Calculated properties

Crystal & System & Method & Remark & Total electron-impact ionization cross section at 70 eV [Å²] & Total electron-impact ionization cross section at 100 eV [Å²] & Total electron-impact ionization cross section at 200 eV [Å²] & Total electron-impact ionization cross section at 500 eV [Å²] & Total electron-impact ionization cross section at 1000 eV [Å²] \\
\hline
gaseous La(NH2)(OEt)2 & name: amidodiethoxolanthanum & binary-encounter-Bethe (BEB) theory on G0W0 levels//ωB97X-D3(BJ) & not checked against measurements & 25.3 & 24.7 & 19.7 & 11.6 & 7.05 \\
gaseous RuH(CO)2 & name: dicarbonylhydridoruthenium & binary-encounter-Bethe (BEB) theory on G0W0 levels//ωB97X-D3(BJ) & not checked against measurements & 13.4 & 13.3 & 11.0 & 6.69 & 4.12 \\
gaseous RhI4 & name: rhodium tetraiodide & binary-encounter-Bethe (BEB) theory on G0W0 levels//ωB97X-D3(BJ) & not checked against measurements & 27.8 & 25.7 & 19.1 & 10.7 & 6.33 \\
gaseous AlCl(OH) & name: chloro(hydroxo)aluminium & binary-encounter-Bethe (BEB) theory on G0W0 levels//ωB97X-D3(BJ) & not checked against measurements & 8.42 & 8.08 & 6.29 & 3.64 & 2.19 \\
gaseous AlH(NH2)2 & name: diamidohydridoaluminium & binary-encounter-Bethe (BEB) theory on G0W0 levels//ωB97X-D3(BJ) & not checked against measurements & 9.08 & 8.72 & 6.81 & 3.94 & 2.38 \\
gaseous Mo(iPr)Cl5 & name: pentachloro(isopropyl)molybdenum & binary-encounter-Bethe (BEB) theory on G0W0 levels//ωB97X-D3(BJ) & not checked against measurements & 31.9 & 30.5 & 23.6 & 13.6 & 8.14 \\
gaseous InMe2(OAc) & name: (acetato)dimethylindium & binary-encounter-Bethe (BEB) theory on G0W0 levels//ωB97X-D3(BJ) & not checked against measurements & 18.6 & 18.5 & 15.2 & 9.29 & 5.73 \\
gaseous GaBrI & name: bromoiodogallium & binary-encounter-Bethe (BEB) theory on G0W0 levels//ωB97X-D3(BJ) & not checked against measurements & 12.9 & 12.0 & 9.02 & 5.24 & 3.21 \\
gaseous AlMe2(SiCl3) & name: dimethyl(trichlorosilyl)aluminium & binary-encounter-Bethe (BEB) theory on G0W0 levels//ωB97X-D3(BJ) & not checked against measurements & 22.9 & 21.7 & 16.5 & 9.32 & 5.56 \\
gaseous AsH2(NEtMe) & name: (ethylmethylamino)arsine & binary-encounter-Bethe (BEB) theory on G0W0 levels//ωB97X-D3(BJ) & not checked against measurements & 16.3 & 15.6 & 12.1 & 6.96 & 4.18 \\
gaseous CH3I & name: iodomethane & binary-encounter-Bethe (BEB) theory on G0W0 levels//ωB97X-D3(BJ) & not checked against measurements & 8.75 & 8.11 & 6.00 & 3.34 & 1.98 \\
gaseous BCl(NMe2)2 & name: chlorobis(dimethylamino)borane & binary-encounter-Bethe (BEB) theory on G0W0 levels//ωB97X-D3(BJ) & not checked against measurements & 22.3 & 21.6 & 17.0 & 9.90 & 5.98 \\